compound & space group & functional & remark & total magnetic moment per atom [μB per atom] \\
\hline
KNiOF$_{2}$ & P4$_{2}$/mmc & r²SCAN & - & 0.0 \\
La$_{2}$BiV$_{3}$O$_{12}$ & C2/c & r²SCAN & - & 0.0 \\
W$_{3}$B$_{2}$ & C2/m & r²SCAN & - & 0.0 \\
Ba2NiTeO6 & C2/m & r²SCAN+U & - & 0.0 \\
KInSn2Ge3 & Cmc21 & r²SCAN & - & 0.0 \\
orthorhombic SrCuO$_{2}$ & - & r²SCAN+U & - & 0.0 \\
Cu$_{2}$ZnO$_{2}$ & P4$_{1}$2$_{1}$2 & r²SCAN & - & 0.0 \\
CdZn2TeIBr3 & P3m1 & r²SCAN & - & 0.0 \\
TiSn$_{3}$O$_{8}$ & Immm & HSE06 & - & 0.0 \\
NiAs-type IrSb & - & r²SCAN & - & 0.0 \\
Sc$_{2}$Hg$_{2}$O & Fd$\bar{3}$m & r²SCAN+rVV10 & - & 0.0 \\
Mn2Fe2AsSe2 & P4/nmm & r²SCAN & the magnetic order is undecided & 0.0 \\
PbLa$_{4}$Ti$_{4}$O$_{15}$ & P$\bar{3}$c1 & r²SCAN & - & 0.0 \\
CaBeGe & P4/nmm & r²SCAN & - & 0.0 \\
orthorhombic ZnSiN2 & Pna21 & r²SCAN & - & 0.0 \\
orthorhombic lithium superoxide & - & HSE06 & - & 0.0 \\
magnesium molybdate & I4$_{1}$32 & r²SCAN+U & - & 0.0 \\
In$_{2}$Ga$_{2}$Hf$_{5}$O$_{16}$ & C2/m & r²SCAN & - & 0.0 \\
NaSiB$_{6}$ & Cmce & r²SCAN & - & 0.0 \\
Cs4Pt3S5 & R-3c & r²SCAN & - & 0.0 \\
zinc indium sulfide & R3m & r²SCAN+rVV10 & - & 0.0 \\
Sr$_{3}$Mg$_{6}$Si$_{5}$ & P6$_{3}$/m & r²SCAN & - & 0.0 \\
chalcopyrite GaAlAs$_{2}$ & - & HSE06 & - & 0.0 \\
LaIrB & P21/c & PBEsol & - & 0.0 \\
tungsten(III) oxide & R$\bar{3}$c & r²SCAN+U & - & 0.0 \\
CsAlSi$_{7}$Te$_{12}$ & P1 & PBEsol & - & 0.0 \\
BiHgSe & P$\bar{3}$m1 & r²SCAN+rVV10 & - & 0.0 \\
MgSi$_{8}$C$_{8}$ & R$\bar{3}$m & r²SCAN & - & 0.0 \\
ZnWO4 & P2/c & r²SCAN & - & 0.0 \\
LaCu$_{3}$Ga$_{4}$O$_{12}$ & Im$\bar{3}$ & r²SCAN+U & - & 0.0 \\
AgGa$_{3}$SbAsS$_{2}$ & Pmc2$_{1}$ & HSE06 & - & 0.0 \\
MgNiO$_{2}$ & R$\bar{3}$m & r²SCAN & - & 0.0 \\